formula  system  method  remark  average ICOHP of the F-Hf bonds for added F coordinated to 1 Hf [eV]  mean ICOBI per F–Hf bond, added F with 1 Hf neighbors
clean HfN(100) surface after uptake of 1.2 F atoms/nm²  0.81 nm² cell  r2SCAN+rVV10  from a provisional projection  -6.76  0.77
fluorinated monoclinic HfO2 (001) slab, 7.6 bridging F per nm², 1.9 O per nm² replaced by 2 F each  1.05 nm² cell  r2SCAN+rVV10  a rebuilt layer, which a real surface needn't reach; from a provisional projection; the starting surface has a lower form  -7.35  0.87